Computed values

r2SCAN predicts that Ti5VGa6 (Immm) has a Ti 3d projected DOS at the Fermi level (states/eV per Ti atom) of 0.76, a V 3d projected DOS at the Fermi level (states/eV per V atom) of 0.78, a Ga 4s projected DOS at the Fermi level (states/eV per Ga atom) of 0.011 and a Ga 4p projected DOS at the Fermi level (states/eV per Ga atom) of 0.11.

r2SCAN predicts that Hf2CrPd9 (P4/mmm) has an electronic density of states N(EF) with SO coupling of 0.41 per eV per atom.

r2SCAN gives SnW2O8 (P2/c) an electron effective mass at 7° from the a axis of 0.84 m_0, an effective mass of electrons along the crystallographic b axis of 0.93 m_0 and a me* (7° from c*) of 1.0 m_0.

r2SCAN+rVV10 predicts that BSCl (Pnma) has an in-plane electron effective mass of 0.28 m_0, an electron effective mass mn* (density of states) of 1.5 m_0, a Nc at 300 K of 4.5e+19 cm^-3, an energy difference between the first and second conduction bands of 0.00 eV, a hole mass of 1.1 m_0 and an in-plane hole effective mass of 0.77 m_0.